DFT results

We ran r²SCAN+rVV10 on a (31-3)-oriented surface of SbSeTe [C2/m] and found that its γ_surf is 0.29 J/m2.

We ran r²SCAN on a (20-21)-oriented surface of Cu2NaS2 [P-3m1] and found that its γ_surf is 0.40 J/m2.